Bis(diethylamino)silane adsorbed on a full inhibitor layer of (dimethylamino)trimethylsilane (bound by SiMe3(NMe2) → SiC5H14N* + ½ H2; 2.0 per nm²) on clean Mo(110) surface (1.54 nm² supercell, gas pressure 10 Pa) was studied in transition-state theory on rev-vdW-DF2//r²SCAN+rVV10 (remark: not checked against measurements; with estimated vibrations), where its log10 of the equilibrium fractional coverage of the molecular (non-dissociated) precursor state at 250 °C, ignoring its reactions equals -10.8. (2,4-dimethylpentadienyl)(ethylcyclopentadienyl)ruthenium adsorbed on a full inhibitor layer of acetic acid (bound by AcOH + OH* → C2H3O2* + H2O; 3.4 per nm²), less one molecule per cell, on non-crystalline SiO$_{2}$ with 4.1 surface OH groups per square nanometer (1.45 nm² supercell, gas pressure 10 Pa) was studied in transition-state theory on rev-vdW-DF2//r²SCAN+rVV10 (remark: not checked against measurements; one patch of a glass that a learned potential made; the slab has a lower form; with estimated vibrations), where its log10 of the equilibrium fractional coverage of the molecular (non-dissociated) precursor state at 250 °C, ignoring its reactions equals -9.0. Within transition-state theory on ωB97M-V//r²SCAN+rVV10, H2O adsorbed on a full inhibitor layer of hexamethyldisilazane (bound by SiMe3(NHSiMe3) + H* → SiC3H9* + SiC3H11N; 2.5 per nm²) on amorphous HfO2 with 6.7 OH per nm² (1.19 nm² cell, gas at 10 Pa) (remark: r2SCAN+rVV10 missed its lab check on layers' densities and losses; one patch of a glass that a learned potential made) is found to have a log10 of the equilibrium fractional coverage of the molecular (non-dissociated) precursor state at 250 °C, ignoring its reactions of -3.0. Within transition-state theory on rev-vdW-DF2//r²SCAN+rVV10, MoO2Cl2 adsorbed on a full inhibitor layer of trimethoxy(propyl)silane (bound by Si(nPr)(OMe)3 → SiC6H15O3* + ½ H2; 1.9 per nm²), less one molecule per cell, on clean Ru(0001) surface (1.57 nm² supercell, gas pressure 10 Pa) (remark: not checked against measurements; with estimated vibrations) is found to have a log10 of the equilibrium fractional coverage of the molecular (non-dissociated) precursor state at 400 °C, ignoring its reactions of 0.0. Within transition-state theory on r²SCAN+rVV10, trimethylaluminium adsorbed on a full inhibitor layer of (dimethylamino)trimethylsilane (bound by SiMe3(NMe2) + H* → SiC3H9* + C2H7N; 2.7 per nm²) on amorphous Al2O3 with 7.2 OH per nm² (1.11 nm² cell, gas at 10 Pa) (remark: not checked against measurements; one patch of a glass that a learned potential made; the slab has a lower form; with estimated vibrations) is found to have a log10 of the equilibrium fractional coverage of the molecular (non-dissociated) precursor state at 250 °C, ignoring its reactions of -6.8. Within transition-state theory on r²SCAN+rVV10, MoO2Cl2 adsorbed on a full inhibitor layer of bis(dimethylamino)dimethylsilane (bound by SiMe2(NMe2)2 + H* → SiC4H12N* + C2H7N; 2.0 per nm²) on non-crystalline TiO$_{2}$ with 4.1 surface OH groups per square nanometer (1.46 nm² supercell, gas pressure 10 Pa) (remark: not checked against measurements; one patch of a glass that a learned potential made; with estimated vibrations) is found to have a log10 of the equilibrium fractional coverage of the molecular (non-dissociated) precursor state at 400 °C, ignoring its reactions of -4.1. Tetrakis(dimethylamido)zirconium adsorbed on a full inhibitor layer of aniline (bound by aniline → C6H6N* + ½ H2; 4.5 per nm²), less one molecule per cell, on bare TiN(100) (1.78 nm² cell, gas at 10 Pa) was studied in transition-state theory on r²SCAN+rVV10 (remark: not checked against measurements; with estimated vibrations), where its log10 of the equilibrium fractional coverage of the molecular (non-dissociated) precursor state at 250 °C, ignoring its reactions equals -8.5. Within transition-state theory on r²SCAN+rVV10, MoO2Cl2 adsorbed on Si(100)-(2×1), with one OH and one H on each dimer, and every OH on the same side of the row (1.18 nm² cell, gas at 10 Pa) (remark: not checked against measurements) is found to have a log10 of the equilibrium fractional coverage of the molecular (non-dissociated) precursor state at 250 °C, ignoring its reactions of -5.8. HfCl4 adsorbed on a full inhibitor layer of pyridine (bound by pyridine → C5H4N* + ½ H2; 4.7 per nm²), less one molecule per cell, on clean Cu(111) surface (1.48 nm² supercell, gas pressure 10 Pa) was studied in transition-state theory on r²SCAN+rVV10 (remark: not checked against measurements; it binds more strongly between the inhibitors; rates may be too high at low temperature; with estimated vibrations), where its log10 of the equilibrium fractional coverage of the molecular (non-dissociated) precursor state at 250 °C, ignoring its reactions equals -5.9. Within transition-state theory on optB88-vdW//r²SCAN+rVV10, MoO2Cl2 adsorbed on a full inhibitor layer of methanesulfonic acid (bound by MeSO3H + NH2* → CH3SO3* + NH3; 3.4 per nm²), less one molecule per cell, on amorphous Si3N4 with 4.3 NH2 and 4.3 NH per nm² (1.16 nm² cell, gas at 10 Pa) (remark: not checked against measurements; one patch of a glass that a learned potential made; the slab has a lower form; with estimated vibrations) is found to have a log10 of the equilibrium fractional coverage of the molecular (non-dissociated) precursor state at 400 °C, ignoring its reactions of -5.5. Bis(ethylcyclopentadienyl)ruthenium adsorbed on a full inhibitor layer of acetylacetone (enol) (bound by Hacac + OH* → C5H7O2* + H2O; 3.1 per nm²) on non-crystalline Ta$_{2}$O$_{5}$ with 4.7 surface OH groups per square nanometer (1.27 nm² supercell, gas pressure 10 Pa) was studied in transition-state theory on r²SCAN+rVV10 (remark: not checked against measurements; crowded by its periodic images; one patch of a glass that a learned potential made; the slab has a lower form; with estimated vibrations), where its log10 of the equilibrium fractional coverage of the molecular (non-dissociated) precursor state at 250 °C, ignoring its reactions equals -6.4. Within transition-state theory on optB88-vdW//r²SCAN+rVV10, bis(ethylcyclopentadienyl)ruthenium adsorbed on a full inhibitor layer of bis(dimethylamino)dimethylsilane (bound by SiMe2(NMe2)2 → SiC4H12N* + C2H6N*; 1.3 per nm²) on clean W(110) surface (1.48 nm² supercell, gas pressure 10 Pa) (remark: not checked against measurements; with estimated vibrations) is found to have a log10 of the equilibrium fractional coverage of the molecular (non-dissociated) precursor state at 250 °C, ignoring its reactions of -6.5. Within transition-state theory on optB88-vdW//r²SCAN+rVV10, tricarbonyl(trimethylenemethane)ruthenium adsorbed on a full inhibitor layer of aniline (bound by aniline + OH* → C6H6N* + H2O; 3.8 per nm²) on non-crystalline RuO$_{2}$ skin on Ru(0001) carrying 3.8 OH groups per nm² (native oxide of ruthenium, modelled) (1.57 nm² supercell, gas pressure 10 Pa) (remark: not checked against measurements; its electronic state is in doubt; one patch of a glass that a learned potential made; with estimated vibrations) is found to have a log10 of the equilibrium fractional coverage of the molecular (non-dissociated) precursor state at 250 °C, ignoring its reactions of -8.2.